Hf-doped Σ11 (113)[1-10] symmetric tilt grain boundary in fcc Ir, Γ = 1/0.86 atoms/nm² by RPBE (remark: only its sign in r2SCAN was checked against measurements) → Rice-Wang ΔW_sep per solute, no solute migration to a better surface site after cleavage (< 0 embrittling) 0.10 eV
Re at the Σ3 (112)[1-10] symmetric tilt grain boundary in fcc Cu, one solute atom per 0.63 nm² by GGA-PBEsol (remark: only its sign in r2SCAN was checked against measurements) → ΔW_sep per solute atom (Rice-Wang), solute at the most stable site of either fracture surface, negative for embrittlement 0.12 eV
Ru segregated to the coincidence interface between Rh(111) and Ti(0001), interfacial solute density of one atom per 1.00 nm², 16:13 surface cells in coincidence at 13.9°, titanium layer strained by 1.6% and 1.6% by RPBE (remark: the same calculation in r2SCAN missed its lab check; an idealized interface, with no sites tried inside the Ti; a lower structure may exist; the conductor would break within itself first) → solute-induced change in the work of separation per solute atom in the Rice-Wang model, solute on the Rh side after fracture (negative = embrittling) -0.21 eV
Ge solute atom in the Σ9 (221)/[1-10] symmetric tilt GB of face-centred cubic Rh, Γ = 1/0.87 atoms/nm² by RPBE (remark: only its sign in r2SCAN was checked against measurements) → ΔW_sep per solute atom (Rice-Wang), solute at the most stable site of either fracture surface, negative for embrittlement -0.86 eV
Fe-decorated Mo(110)–bcc Ta(110) coincidence interface, interfacial solute density of one atom per 0.63 nm², 9:8 surface cells in coincidence at 19.5°, tantalum layer strained by 1.1% and 1.1% by GGA-PBEsol (remark: the same calculation in r2SCAN missed its lab check; an idealized interface, with no sites tried inside the Ta; an atom of the conductor has entered the other material) → solute-induced change in the work of separation per solute atom in the Rice-Wang model, solute on the Ta side after fracture (negative = embrittling) -0.13 eV
interstitial O at the Σ9 (221)[1-10] symmetric tilt grain boundary in fluorite CoSi2, Γ = 1/1.27 atoms/nm² by RPBE (remark: not checked against measurements) → Rice-Wang ΔW_sep per solute, no solute migration to a better surface site after cleavage (< 0 embrittling) -1.39 eV
gallium at the coincidence-lattice interface of copper (111) with the (0001) face of β-phase Si3N4, 1 solute per 0.50 nm², 9:1 surface unit cell match, twist angle 0°, Si3N4 strain -0.3% and -0.3% by RPBE (remark: the same calculation in r2SCAN missed its lab check; an idealized interface, with no sites tried inside the Si3N4; the fracture surfaces are metastable; the conductor would break within itself first) → solute-induced change in the work of separation per solute atom in the Rice-Wang model, solute on the Cu side after fracture (negative = embrittling) -0.23 eV
Ru at a Ni site of the [-111] Σ7 (321) symmetric tilt grain boundary in NiAl with the CsCl structure, Γ = 1/0.92 atoms/nm² by r²SCAN (remark: not checked against measurements) → ΔW_sep per solute atom (Rice-Wang), solute at the most stable site of either fracture surface, negative for embrittlement 0.10 eV, change in work of separation per unit area (solute at its most stable site on either fracture surface) 0.02 J m⁻², ΔE_seg,surf vs substitutional site in bulk NiAl, most stable site on either fracture surface, negative if bound -0.07 eV
substitutional Mn on Co sites at the CoSi(001)/TiN(111) interface (B20 CoSi, Ti-terminated TiN), 1 solute per 1.15 nm², 6:15 surface unit cell match, twist angle 0°, TiN strain 1.5% and -2.4% by r²SCAN (remark: this method missed its lab check; an idealized interface, with no sites tried inside the TiN; r2SCAN probably overstates its magnetism; the host has moments that may be an artifact; the interface was relaxed in a higher electronic state; the conductor would break within itself first) → Rice-Wang embrittlement energy per solute atom, signed negative for embrittlers and positive for cohesion enhancers, solute ending up on the CoSi fracture surface 0.40 eV, ΔW_sep (solute on the CoSi fracture surface) 0.06 J m⁻²
interstitial B at the metastable form of the coincidence interface of C54 TiSi2(001) with N-terminated wurtzite AlN(000-1), one solute atom per 0.79 nm², matched at 4:9 surface cells, rotated by 0.1°, AlN strained by 2.5% and 1.9%, with a the shortest axis and c the longest by r²SCAN (remark: this method missed its lab check; an idealized interface, with no sites tried inside the AlN; the clean interface may be only metastable; may not be fully relaxed; the conductor would break within itself first; the fracture surfaces are metastable; includes a transfer of charge that parted faces wouldn't have) → Rice-Wang embrittlement energy per solute atom, signed negative for embrittlers and positive for cohesion enhancers, solute ending up on the AlN fracture surface -2.73 eV, ΔW_sep (solute on the AlN fracture surface) -0.56 J m⁻²
interfacial La in the Mo(110)/Al2O3(0001) coincidence interface (alpha polymorph of Al2O3, Al-terminated), 1 solute per 0.77 nm², 11:4 surface unit cell match, twist angle 7.1°, Al2O3 strain 2.4% and -3.9% by r²SCAN (remark: this method missed its lab check; an idealized interface, with no sites tried inside the Al2O3; the cell's two interfaces act on each other across the thin layer; a lower, rearranged form isn't counted) → solute-induced change in the work of separation per solute atom in the Rice-Wang model, solute on the Mo side after fracture (negative = embrittling) -1.60 eV, ΔW_sep (solute on the Mo fracture surface) -0.33 J m⁻²
interfacial oxygen interstitial in coincidence-matched CoSi2(111)/3C-SiC(111) with Si termination on both slabs, 1 solute per 1.10 nm², 9:13 surface unit cell match, twist angle 13.9°, SiC strain 1.5% and 1.5% by r²SCAN (remark: this method missed its lab check; an idealized interface, with no sites tried inside the SiC; includes a transfer of charge that parted faces wouldn't have) → Rice-Wang embrittlement energy per solute atom, signed negative for embrittlers and positive for cohesion enhancers, solute ending up on the SiC fracture surface -0.70 eV, ΔW_sep (solute on the SiC fracture surface) -0.10 J m⁻²